Calculated properties

## Mn3Co6Ge2P [P-3m1]
r²SCAN results
average volume per atom: 11.3 Å^3/atom

## Re₂BeSi₃ [Amm2, #38]
r²SCAN results
G-modulus: 213 GPa
Young's modulus: 499 GPa

## CaRu₂O₅ [P2₁/c, #14]
r²SCAN results
E_form: -1.69 eV atom⁻¹

## Cs₈CrO₅(N₃)₃F [P1, #1]
r2SCAN+rVV10 results
bulk elastic modulus: 16 GPa